crystal, space group, functional, cell volume per atom [Å³ per atom]
P2S6Sn, "C2, #5", r2SCAN+rVV10, 22.9
Lu2S4Y, "Cmmm, #65", r2SCAN meta-GGA, 22.5